r2SCAN molecular dynamics run on fluorinated monoclinic HfO2(-111) with 18.3 F per nm², after 4.6 exchanges per nm² of O for 2 F, one impact of a neutral 50 eV Ar atom, perpendicular impact, aimed 0.85 Å laterally from a F atom lying 2.1 Å beneath the top and 1.61 Å from a Hf atom 2.9 Å beneath the top, 0 K slab (remark: one trajectory, not a mean) finished: final KE of the retained atoms (t = 430 fs) = 12.82 eV, ΔPE at the last time step (430 fs) = 14.51 eV, energy lost to the surrounding solid (modeled as damping) by the end of the simulation at 430 fs = 21.42 eV
LAK on r2SCAN geometries run on amorphous indium zinc oxide with an atomic In:Zn ratio of 1:3, O atom (bonded to 1 In and 3 Zn; 3.12 Å from the defect) at an O vacancy with one H 3.4 Å away (charge -1; as H on metal; the missing O was bonded to 4 Zn; the metals nearest to the vacant site are In at 1.8 Å, Zn at 1.9 Å, Zn at 1.9 Å, Zn at 2.7 Å and Zn at 3.1 Å) (remark: such values missed their lab check; a learned potential made the glass; it may ionize in a larger cell; metals trap two of the electrons, and in HSE06 such forms are almost never as stable as charge +1) finished: nuclear quadrupole coupling constant C_Q of ¹⁷O = -1.44 MHz